Computed values

Calculations on the band of the antisymmetric N-H stretch of hydrogen-bonded NH2 bonded to Si (one mode per cell) at the reacting site before the step N-MoF5* + NH3 → N-MoF4(NH2)* + HF (earlier: MoF6 binds at N-H and loses F as HF; one surface proton had also moved) on β-Si<sub>3</sub>N<sub>4</sub>(0001) functionalized with NH<sub>2</sub> at 6.0/nm² and NH at 6.0/nm² (cell area 1.5 nm²) with r2SCAN+rVV10 yield a d(H···F/N) of 2.36 Å.